First-principles data

Calculations on gaseous Ru(dmbd)(CO)3 (name: tricarbonyl(2,3-dimethylbutadiene)ruthenium) with binary-encounter-Bethe (BEB) theory on G0W0 levels//ωB97X-D3(BJ) (remark: not checked against measurements) yield a Maxwellian electron-impact ionization rate coefficient at Te = 2 eV of 1e-15 m³/s, a Maxwellian electron-impact ionization rate coefficient at Te = 3 eV of 7.2e-15 m³/s, a Maxwellian electron-impact ionization rate coefficient at Te = 5 eV of 4.2e-14 m³/s and a Maxwellian electron-impact ionization rate coefficient at Te = 10 eV of 2.1e-13 m³/s.

Calculations on a Ni substitutional on Si in zinc blende Ge0.5Si0.5 with r2SCAN with HSE06 band edges (remark: unreliable, as a larger cell changes the relaxation energy greatly; this method missed its lab check on levels) yield a relaxation energy for hole capture in charge state -1 of 0.13 eV.

With HSE06 on r2SCAN geometries, we obtain for an In atom (bonded to 5 O; to 6 O without the defect; 3.92 Å from the defect) at interstitial H (charge -1; as a hydroxyl; nearest metals In at 2.4 Å, In at 2.6 Å, In at 2.8 Å, In at 2.8 Å and In at 3.5 Å) in amorphous In-Ga-O with In:Ga = 3:1 (remark: such values missed their lab check, which had only other elements; a learned potential made the glass; it may ionize in a larger cell; metals trap two of the electrons, and in HSE06 such forms are almost never as stable as charge +1; includes a lasting rearrangement of the glass) a C_Q (e²qQ/h) of ¹¹⁵In of -281 MHz.

With ωB97M-V/SMD//B3LYP-D4, we obtain for the aqueous cleavage of the Si-N bond of SiCl(OH)2-NHSiH3 (a cluster model of nitride with leftover Cl) by water (helped by NH3) (3 additional explicit H₂O, etchant at 1 mol L⁻¹, associative reaction path) (remark: this method missed its lab check; the change with temperature is unreliable; ωB97M-V's Si-N barriers are far below those from measured etch rates) a maximum Gibbs energy rise from the reactants or any minimum to a later transition state at 80 °C of 78.0 kJ/mol and a log10 k (Eyring, per bond, k in s⁻¹, 80 °C, 1 M etchant) of 1.3.

With r2SCAN on HSE06 geometries, we obtain for N on O's site next to Si on Al's site in α-Al2O3 (R-3c) (charge -1, spin 1/2, about C1 symmetry, nucleus: O with 1 Si at 1.76 Å and 3 Al at 1.88 to 2.07 Å, 1.76 Å from the atom with the most spin, mean of 2 alike) (remark: this charge is never the stable one) a N↑ − N↓ in the atom's Voronoi cell of 0.055 electrons.

With r2SCAN + T-matrix, we obtain for H on O's site in monoclinic HfO2 (P21/c) (threefold O site, charge +1) (remark: not checked against measurements; the defect's scattering is probably a little low; a charged defect's resonance can depend on the cell's size; the host's anharmonic force constants fit less well than usual) a lowest phonon scattering resonance frequency (sharp or broad) from phase-shift analysis of 8.2 THz.

Calculations on the CH2CHCH2 adlayer on the Al-terminated Ni2Al3(10-11) surface (supercell area of 1.21 nm²) with r2SCAN+rVV10//rev-vdW-DF2 (remark: not checked against measurements) yield an E_form per adsorbate (mean, 6.6 nm⁻², reference states CH4(g), H2(g)) of 3.18 eV and an E_form per adsorbate (mean, 7.4 nm⁻², reference states CH4(g), H2(g)) of 3.38 eV.

Calculations on a Li substitutional on In in InSb (indium monoantimonide) (dopant-favourable growth limit, (Δμ_Li, Δμ_In) = (-0.98, -0.41) eV with respect to the elements) with r2SCAN+rVV10 with HSE06 band edges + a hydrogenic model with r2SCAN's band mass (remark: an unsure finite-size correction; not checked against measurements) yield an E_form at the VBM (q = 0) of 1.72 eV and an E_form at the VBM (q = -1) of 1.74 eV.

Calculations on the H-N pair (interstitial H and interstitial N) in Rh (elemental rhodium) (#225) (supercell: 108 sites, separation: 4.66 Å, shared host neighbors: none, Rh neighbors: 6 for H, 6 for N) with DFT (r2SCAN) yield a relaxation volume change ΔV_rel on pairing of 0.0 Å^3, a greatest distance moved by a host atom of 0.11 angstrom, a q_Bader(H) of -0.08 e, a d_min(H-Rh) of 1.92 angstrom, a q_Bader(N) of -0.88 e and a d_min(N-Rh) of 2.00 angstrom.

With HSE06 on r2SCAN geometries, we obtain for an O atom (bonded to 2 Ga and 1 Zn at 1.81 to 1.95 Å) in non-crystalline In–Ga–Zn oxide with [In]:[Ga]:[Zn] = 1:4:1 (pristine structure from quench run 8) (remark: such values missed their lab check; a learned potential made the glass) a ¹⁷O QCC (C_Q) of 4.07 MHz.

Calculations on a substrate-free ZrO2 film with a thickness of 6 cation layers, cut parallel to the (001) plane of the polar Pca21 crystal (polar c axis, 1×2 cell, 2 OH⁻ on the P+ face and 2 H⁺ on the P− face, 1 Ca_Zr + 1 V_O per 53 Å² cell, Ca in the outermost cation layer of the P+ face) with PBEsol on r2SCAN+rVV10 geometries (remark: the same calculation in r2SCAN+rVV10 missed its lab check; the doped film is only metastable; includes a rearrangement of a face with the dopants in the middle) yield an energy change on moving Ca from the film's middle to the site, negative if favorable of -0.379 eV per Ca.

With r2SCAN+rVV10, we obtain for the band of the wag of NH2 bonded to Hf and Si (the lower in wavenumber of 2 such; one mode per cell) at the reacting site after the step N-H* + N-Hf(NH2)3* → (N)2Hf(NH2)2* + NH3 (earlier: HfCl4 binds at N-H and loses Cl as HCl, then NH3 replaces the grafted group's Cl with NH2, releasing HCl (three times)) on β-Si3N4(0001) with 6.0 NH2 and 6.0 NH per nm² (1.5 nm² cell) (remark: such values missed their lab check in r2SCAN+rVV10; the product may have lower forms; less sure, as it couples to atoms that were held) a harmonic normal-mode frequency of 735 cm^-1.